| Formula | Case | Method | Remark | Core-level Hf 4f7/2 binding energy (from the vacuum level of the adsorbate-free surface, calibrated to one measured line) [eV] |
|---|---|---|---|---|
| hydroxylated m-HfO2(001) at a bridging OH coverage of 7.6 nm⁻² | Hf atom (in C4H13HfN2O; bonded to 2 N and O, and to 3 O of the surface) of the adsorbed product of the step O-Hf(NMe2)3* + H2O → O-Hf(NMe2)2(OH)* + HNMe2 (earlier: Hf(NMe2)4 binds at O-H and loses NMe2 as HNMe2), surface concentration Γ = 0.95 nm⁻² | PBEsol ΔSCF on r2SCAN+rVV10 geometries | its lab check passed, but had no case like this; its calibration, in a metal, may not carry over; the product may have lower forms; less sure for a transition metal in a compound | 20.42 |